{"compound": "hydroxylated monoclinic HfO2(-111), with 2.3 terminal OH and 2.3 bridging OH per nm², after replacing 0.8 OH per nm² by Br", "system": "1.31 nm² cell", "method": "rev-vdW-DF2//r2SCAN+rVV10", "shift of the vacuum level from the unmodified surface (against the potential deep in the slab) [eV]": -0.12}
{"compound": "Si(111) terminated with 1 ML Cl (one per top Si atom) and carrying an extra 3.5 Cl/nm²", "system": "cell area 1.15 nm²", "method": "HSE06//r2SCAN+rVV10", "remark": "a rebuilt layer, which a real surface needn't reach; r2SCAN+rVV10 missed its lab check on level shifts", "shift of the vacuum level from the unmodified surface (against the potential deep in the slab) [eV]": 0.24}